Relaxed structures from a DFT study of the reaction O-W(NtBu)2(NMe2)* → O-WH(NtBu)2* + MeN=CH2 (β-hydride elimination; following O-H* + W(NtBu)2(NMe2)2 → O-W(NtBu)2(NMe2)* + HNMe2; the grafted W is bonded to one O of the surface) on α-cristobalite SiO2(101) with 4.9 single silanols per nm²

They can include metastable forms, forms that only their symmetry keeps from distorting, and reference structures, such as a clean host or a free molecule. Many lattices were held, and may come from another functional. Learned potentials proposed many of the starting structures, and made any amorphous part.

A slab (8 C, 34 H, 2 N, 64 O, 32 Si and 1 W atoms), relaxed in r2SCAN+rVV10 with the first 40 atoms held:
141
Lattice="12.8567 0 0 -2.0524 12.6918 0 0 0 25" pbc="T T F"
H 7.08 2.814 6
H 3.353 5.987 6
H -0.375 9.16 6
H 8.755 12.333 6
H 1.73 0.184 6.474
H 10.859 3.357 6.474
H 7.132 6.53 6.474
H 3.405 9.703 6.474
O 5.86 1.102 7.332
O 2.133 4.275 7.332
O 11.262 7.448 7.332
O 7.535 10.621 7.332
Si 6.589 2.542 7.355
Si 2.862 5.715 7.355
Si -0.866 8.888 7.355
Si 8.264 12.061 7.355
Si 2.254 0.295 7.843
O 9.267 0.518 7.774
Si 11.383 3.467 7.843
O 5.539 3.691 7.774
Si 7.656 6.64 7.843
O 1.812 6.864 7.774
Si 3.929 9.813 7.843
O 10.941 10.037 7.774
O 0 2.816 7.898
O 9.129 5.989 7.898
O 5.402 9.162 7.898
O 1.675 12.335 7.898
Si 5.232 0.017 8.345
O 2.383 1.84 8.29
Si 1.505 3.19 8.345
O 11.512 5.013 8.29
Si 10.634 6.363 8.345
O 7.785 8.186 8.29
Si 6.907 9.536 8.345
O 4.058 11.358 8.29
O 7.806 2.577 8.414
O 4.078 5.75 8.414
O 0.351 8.923 8.414
O 9.481 12.096 8.414
Si 5.38 4.894 8.85
Si 9.106 1.719 8.857
O 10.408 2.675 8.866
O 6.681 5.851 8.864
Si 1.651 8.064 8.852
O 2.953 9.021 8.866
Si 10.78 11.238 8.854
O -0.774 12.194 8.865
O 5.22 0.668 9.823
O 1.521 3.828 9.825
O 10.652 7.004 9.824
O 6.936 10.184 9.82
O 5.2 4.323 10.349
O 1.46 7.469 10.342
O 8.917 1.15 10.361
O 10.585 10.66 10.351
O 0.041 2.176 11.239
O 9.18 5.348 11.239
O 5.428 8.549 11.215
Si 6.241 9.95 11.249
Si 4.548 0.456 11.275
Si 0.833 3.591 11.261
Si 9.968 6.766 11.26
O 1.703 11.734 11.263
O 3.56 1.679 11.633
O -0.186 4.809 11.572
O 8.948 7.977 11.581
O 5.232 11.171 11.561
Si 9.377 1.363 11.903
Si 5.652 4.568 11.885
Si 1.917 7.705 11.879
Si 11.052 10.871 11.89
O -0.336 10.259 12.145
O 10.847 0.762 12.171
O 7.114 3.948 12.173
O 5.788 6.141 12.232
O 3.39 7.102 12.154
O 2.036 9.276 12.215
O 9.48 2.93 12.28
O -1.692 12.439 12.26
O 5.738 0.474 12.375
Si 12.402 1.134 12.388
O 1.972 3.619 12.405
Si 8.665 4.319 12.39
O 11.121 6.788 12.396
Si 4.934 7.503 12.359
O 7.388 9.957 12.39
Si 1.213 10.657 12.381
Si -0.409 5.921 12.732
Si 8.715 9.093 12.734
Si 4.988 12.281 12.713
O 8.32 0.571 12.847
Si 3.32 2.803 12.788
O 4.573 3.829 12.827
O 0.86 6.923 12.825
O 9.986 10.089 12.83
O -0.203 1.818 13.846
O 8.915 5.014 13.846
O 5.182 8.199 13.819
O 1.525 11.284 13.828
O -0.755 5.186 14.145
H 6.101 8.162 14.129
O 8.355 8.356 14.144
O 4.625 11.51 14.116
H 0.702 1.758 14.19
O 3.002 2.156 14.23
H 9.831 4.98 14.163
H 4.93 10.598 14.22
H -0.359 4.32 14.304
H 8.726 7.477 14.292
H 3.708 1.685 14.746
H 6.55 2.635 14.709
H 5.169 3.475 15.432
W 2.359 11.785 15.496
C 6.086 2.925 15.656
N 4.948 0.77 15.766
H 7.654 0.699 15.982
H 6.771 3.598 16.179
H 5.378 9.297 16.162
H 3.254 8.014 16.352
H 0.915 11.916 16.367
C 5.795 1.69 16.512
N 3.112 10.678 16.608
C 7.108 0.998 16.88
C 5.247 9.702 17.168
H 5.705 10.692 17.214
C 3.118 8.387 17.37
H 6.908 0.105 17.475
H 7.738 1.677 17.462
H 4.081 2.549 17.531
C 3.756 9.771 17.518
H 2.048 8.438 17.583
C 5.036 2.084 17.783
H 5.763 9.042 17.87
H 3.579 7.681 18.066
H 4.838 1.196 18.389
H 5.629 2.79 18.371
C 3.565 10.298 18.944
H 4.035 11.278 19.058
H 2.501 10.398 19.169
H 4.014 9.61 19.666

A slab (8 C, 34 H, 2 N, 64 O, 32 Si and 1 W atoms), relaxed in r2SCAN+rVV10 with the first 40 atoms held:
141
Lattice="12.8567 0 0 -2.0524 12.6918 0 0 0 25" pbc="T T F"
H 7.08 2.814 6
H 3.353 5.987 6
H -0.375 9.16 6
H 8.755 12.333 6
H 1.73 0.184 6.474
H 10.859 3.357 6.474
H 7.132 6.53 6.474
H 3.405 9.703 6.474
O 5.86 1.102 7.332
O 2.133 4.275 7.332
O 11.262 7.448 7.332
O 7.535 10.621 7.332
Si 6.589 2.542 7.355
Si 2.862 5.715 7.355
Si -0.866 8.888 7.355
Si 8.264 12.061 7.355
Si 2.254 0.294 7.843
O 9.266 0.518 7.774
Si 11.383 3.467 7.843
O 5.539 3.691 7.774
Si 7.656 6.64 7.843
O 1.812 6.864 7.774
Si 3.929 9.813 7.843
O 10.942 10.037 7.774
O 0 2.816 7.898
O 9.129 5.989 7.898
O 5.402 9.162 7.898
O 1.675 12.335 7.898
Si 5.232 0.017 8.345
O 2.383 1.84 8.29
Si 1.505 3.19 8.345
O 11.512 5.013 8.29
Si 10.634 6.363 8.345
O 7.785 8.186 8.29
Si 6.907 9.536 8.345
O 4.058 11.358 8.29
O 7.806 2.577 8.414
O 4.078 5.75 8.414
O 0.351 8.923 8.414
O 9.48 12.096 8.414
Si 9.107 1.719 8.855
O 10.408 2.676 8.866
Si 5.379 4.892 8.852
O 6.68 5.85 8.866
Si 1.652 8.064 8.853
O 2.953 9.022 8.866
Si 10.78 11.238 8.853
O -0.774 12.193 8.867
O 5.226 0.666 9.823
O 1.522 3.84 9.819
O 10.653 7.005 9.825
O 6.924 10.186 9.821
O 5.195 4.312 10.349
O 1.465 7.474 10.345
O 10.578 10.661 10.349
O 8.928 1.146 10.358
O 0.064 2.18 11.239
O 9.177 5.358 11.243
O 5.433 8.549 11.23
Si 4.559 0.459 11.276
Si 0.843 3.603 11.257
Si 9.97 6.771 11.262
Si 6.238 9.955 11.258
O 1.718 11.734 11.275
O 3.561 1.679 11.62
O -0.183 4.813 11.574
O 8.956 7.986 11.584
O 5.229 11.171 11.59
Si 9.398 1.369 11.895
Si 5.658 4.552 11.883
Si 1.923 7.705 11.883
Si 11.056 10.873 11.884
O -0.333 10.249 12.121
O 10.868 0.769 12.168
O 7.123 3.937 12.166
O 5.787 6.126 12.219
O 3.394 7.1 12.159
O 2.042 9.276 12.226
O 9.5 2.937 12.264
O -1.675 12.439 12.252
O 5.748 0.491 12.376
Si 12.423 1.137 12.386
O 1.993 3.645 12.388
Si 8.672 4.316 12.387
O 11.124 6.79 12.398
Si 4.942 7.492 12.365
O 7.396 9.966 12.39
Si 1.211 10.652 12.377
Si -0.406 5.924 12.734
Si 8.721 9.103 12.736
Si 4.999 12.302 12.727
O 8.341 0.58 12.837
Si 3.32 2.799 12.778
O 4.594 3.803 12.842
O 0.863 6.926 12.828
O 9.993 10.097 12.833
O -0.174 1.815 13.845
O 8.915 4.998 13.85
O 5.2 8.159 13.833
O 1.481 11.279 13.835
O -0.751 5.189 14.148
H 6.123 8.132 14.13
O 8.358 8.37 14.148
H 0.74 1.775 14.17
O 2.961 2.14 14.205
H 9.83 4.962 14.168
O 4.637 11.588 14.154
H -0.348 4.328 14.311
H 8.753 7.506 14.314
H 4.995 10.709 14.332
H 3.631 1.635 14.742
H 6.089 2.713 14.682
H 7.277 1.507 15.215
W 2.243 11.733 15.538
C 6.591 2.287 15.554
N 4.758 0.735 15.844
H 7.177 3.077 16.031
H 3.414 8.008 16.003
H 5.454 9.433 16.026
H 4.155 3.339 16.231
H 0.81 11.761 16.434
C 5.572 1.713 16.546
N 3.068 10.601 16.574
C 4.65 2.825 17.059
C 3.247 8.24 17.058
C 5.269 9.727 17.062
H 5.646 10.739 17.22
H 2.176 8.179 17.267
H 6.932 0.242 17.361
C 3.773 9.642 17.382
H 5.235 3.559 17.62
C 6.295 1.054 17.72
H 3.883 2.411 17.718
H 3.764 7.49 17.666
H 5.826 9.041 17.706
H 6.918 1.784 18.245
H 5.571 0.637 18.425
C 3.532 9.98 18.856
H 2.462 9.974 19.075
H 3.93 10.969 19.092
H 4.024 9.241 19.495

A slab (8 C, 34 H, 2 N, 64 O, 32 Si and 1 W atoms), relaxed in r2SCAN+rVV10 with the first 40 atoms held:
141
Lattice="12.8567 0 0 -2.0524 12.6918 0 0 0 25" pbc="T T F"
H 7.08 2.814 6
H 3.353 5.987 6
H -0.375 9.16 6
H 8.755 12.333 6
H 1.73 0.184 6.474
H 10.859 3.357 6.474
H 7.132 6.53 6.474
H 3.405 9.703 6.474
O 5.86 1.102 7.332
O 2.133 4.275 7.332
O 11.262 7.448 7.332
O 7.535 10.621 7.332
Si 6.589 2.542 7.355
Si 2.862 5.715 7.355
Si -0.866 8.888 7.355
Si 8.264 12.061 7.355
Si 2.254 0.295 7.843
O 9.267 0.518 7.774
Si 11.383 3.467 7.843
O 5.539 3.691 7.774
Si 7.656 6.64 7.843
O 1.812 6.864 7.774
Si 3.929 9.813 7.843
O 10.941 10.037 7.774
O 0 2.816 7.898
O 9.129 5.989 7.898
O 5.402 9.162 7.898
O 1.675 12.335 7.898
Si 5.232 0.017 8.345
O 2.383 1.84 8.29
Si 1.505 3.19 8.345
O 11.512 5.013 8.29
Si 10.634 6.363 8.345
O 7.785 8.186 8.29
Si 6.907 9.536 8.345
O 4.058 11.358 8.29
O 7.806 2.577 8.414
O 4.078 5.75 8.414
O 0.351 8.923 8.414
O 9.481 12.096 8.414
Si 9.107 1.719 8.855
O 10.409 2.677 8.866
Si 5.379 4.893 8.852
O 6.682 5.849 8.866
Si 1.652 8.065 8.854
O 2.954 9.022 8.867
Si 10.777 11.238 8.85
O -0.773 12.189 8.868
O 5.229 0.653 9.832
O 1.526 3.83 9.823
O 10.658 7.001 9.825
O 6.94 10.184 9.818
O 10.538 10.662 10.34
O 8.928 1.148 10.357
O 5.194 4.324 10.354
O 1.465 7.489 10.353
O 0.096 2.136 11.235
O 9.209 5.318 11.232
O 5.465 8.511 11.201
Si 6.255 9.927 11.248
Si 4.582 0.418 11.293
Si 0.858 3.567 11.263
Si 9.985 6.741 11.263
O 1.735 11.693 11.266
O -0.178 4.765 11.594
O 8.954 7.937 11.598
O 5.231 11.128 11.578
O 3.581 1.629 11.664
Si 9.401 1.345 11.896
Si 5.665 4.544 11.889
Si 1.926 7.694 11.894
Si 11.039 10.842 11.868
O -0.347 10.2 12.034
O 10.877 0.748 12.149
O 7.132 3.929 12.151
O 3.406 7.101 12.151
O 9.5 2.909 12.293
O 5.79 6.112 12.262
O 2.03 9.258 12.284
O -1.674 12.399 12.275
O 5.764 0.42 12.397
Si 12.432 1.105 12.384
O 2.011 3.608 12.391
Si 8.682 4.295 12.384
O 11.143 6.763 12.394
Si 4.954 7.488 12.357
O 7.408 9.935 12.383
Si 1.175 10.626 12.353
Si -0.395 5.891 12.741
Si 8.724 9.064 12.742
Si 5.025 12.238 12.744
O 8.352 0.541 12.83
Si 3.339 2.772 12.797
O 4.607 3.781 12.841
O 0.88 6.886 12.829
O 10.002 10.052 12.832
O -0.178 1.795 13.84
O 8.916 5.004 13.838
O 5.198 8.209 13.805
O 1.321 11.295 13.815
H 6.113 8.177 14.128
H 0.733 1.766 14.172
O 2.981 2.149 14.241
H 9.827 4.965 14.166
O -0.746 5.172 14.161
O 8.359 8.338 14.156
H 4.92 10.539 14.192
O 4.757 11.492 14.165
H -0.361 4.302 14.323
H 8.702 7.446 14.292
H 3.634 1.617 14.772
H 5.837 2.783 14.816
H 7.082 1.524 14.951
C 6.463 2.224 15.516
H 3.23 8.003 15.529
W 1.932 11.683 15.577
N 4.678 0.606 15.866
H 7.129 2.933 16.017
H 5.167 9.501 16.198
N 2.661 10.426 16.533
H 0.536 11.861 16.523
C 5.612 1.482 16.552
H 1.782 7.911 16.555
C 2.869 8.02 16.56
H 4.124 3.062 16.699
H 5.049 12.649 16.892
H 3.303 7.167 17.091
C 3.272 9.332 17.242
C 4.794 9.495 17.224
C 4.779 2.486 17.358
C 6.514 0.669 17.477
H 5.09 10.427 17.709
H 5.264 8.66 17.751
H 5.442 3.181 17.883
H 7.198 1.33 18.017
H 4.161 1.965 18.093
H 5.915 0.112 18.203
H 1.666 9.263 18.7
C 2.753 9.365 18.683
H 3.021 10.308 19.164
H 3.193 8.542 19.255
